First-principles data

Q: What does r2SCAN meta-GGA give for CeZr2N4 [Cmcm]?
A: The volume is 13 Å³/atom.

Q: What does r2SCAN meta-GGA give for the (100) facet of AgTiTaO5 [C2/m]?
A: The ionization energy is 5.8 eV.

Q: What does r2SCAN meta-GGA give for YTi27V26C54 [P-3m1]?
A: The net magnetic moment is 0.0 μB/atom.

Q: What does r2SCAN meta-GGA give for MnFe3Si4 [Im-3m]?
A: The bulk modulus is 269 GPa.

Task: estimate the r2SCAN+rVV10 result for the (21-31) facet of SnGe6 [R-3].
Answer: surface energy 1.2 J/m2

Q: What does r2SCAN+rVV10 give for KBaGaC6 [P-3m1]?
A: The shear modulus is 46 GPa and the Young's modulus is 115 GPa.

Q: What does r2SCAN meta-GGA give for MgTiN2 [R-3m]?
A: The electronic permittivity by r2SCAN is 9.98.

Task: estimate the DFT-LDA result for Y5Ni10Al2 [Imm2] (compare: mixture).
Answer: volume in LDA 15.27 Å³ per atom and formation energy in LDA -0.481 eV per atom

Q: What does r2SCAN meta-GGA give for SrLa6ThZr6N14 [R-3]?
A: The shear modulus is 104 GPa and the Young's modulus is 260 GPa.

Task: estimate the r2SCAN meta-GGA result for the (101) surface of TlPd2O4 [I41/a].
Answer: surface energy 1.4 J/m2

Task: estimate the r2SCAN meta-GGA result for CaTa8C8 [Cmmm].
Answer: volume 14 Å³/atom

Task: estimate the RPBE result for the (11-20) facet of Pt3Te8 [R-3].
Answer: surface energy 0.1 J/m2

Task: estimate the r2SCANh result for Zn16PbSn7Si8P32 [P-4].
Answer: net magnetic moment 0.0 μB/atom

Task: estimate the r2SCAN meta-GGA result for the (0001) facet of Zr3AsN3 [P-31m] (remark: perhaps lowered by a distortion).
Answer: surface energy 0.9 J/m2

Task: estimate the DD-RSH-CAM with spin-orbit coupling result for GaSn2TaO6 [R3].
Answer: computed excess of the least direct gap over the band gap by DD-RSH-CAM 0.44 eV

Task: estimate the DFT (PBEsol) result for AuIn2 [Fm-3m].
Answer: bulk modulus 68 GPa

Task: estimate the r2SCAN+U result for LaMn3Fe4O12 [Im-3].
Answer: net magnetic moment 0.0 μB/atom

Task: estimate the r2SCAN+rVV10 result for CuMg3AlTe5 [C222].
Answer: density 4.34 g/cm³, energy above competing phases 19 meV/atom and cohesive energy 3.34 eV/atom

Task: estimate the r2SCAN meta-GGA result for C54 RuAl2.
Answer: density 6.24 g/cm³, energy above competing phases -82 meV/atom and cohesive energy 5.26 eV/atom
Experiment gives it a density of 6.206 g/cm³ (X-ray).

Task: estimate the r2SCAN meta-GGA result for the (110) facet of Heusler Co2VAl.
Answer: surface energy 2.7 J/m2

Q: What does r2SCAN meta-GGA give for the (1-10) surface of MgHfGe3O9 [P-1]?
A: The surface energy is 1.2 J/m2.

Task: estimate the r2SCAN meta-GGA result for La3Ni2PtAl3 [P-62m].
Answer: net magnetic moment 0.0 μB/atom

Q: What does r2SCAN+rVV10 give for Cu2HfI6 [P-1]?
A: The volume is 35 Å³/atom.

Q: What does r2SCAN meta-GGA give for RbBa2Pt8 [Cm]?
A: The bulk modulus is 122 GPa.

Task: estimate the r2SCAN+U+rVV10 result for TlCu2O4 [I4_1/a].
Answer: formation energy -0.8 eV/atom

Task: estimate the r2SCAN meta-GGA result for BaAlSi [P2_13].
Answer: largest atomic moment 0.07 μB, magnetisation 0.00 T, size of the spin polarisation at Fermi level 0.00 % and lead of parallel spins over the best other order -13.1 meV per magnetic atom

Task: estimate the r2SCAN meta-GGA result for BaPbAl4O8 [Pmn2_1].
Answer: net magnetic moment 0.0 μB/atom

Q: What does r2SCAN meta-GGA give for chalcopyrite LiGaTe2?
A: The volume is 30 Å³/atom.

Q: What does r2SCAN meta-GGA give for Si5As6O25 [P-1]?
A: The bulk modulus is 76 GPa.

Q: What does r2SCAN meta-GGA give for ZnAlBO4 [Pnma]?
A: The net magnetic moment is 0.0 μB/atom.

Task: estimate the r2SCAN meta-GGA result for NbPd2Pt [Pmn2_1].
Answer: bulk modulus 234 GPa

Task: estimate the BEEF-vdW result for Li3La3RuPd2 [P-62m].
Answer: volume 22 Å³/atom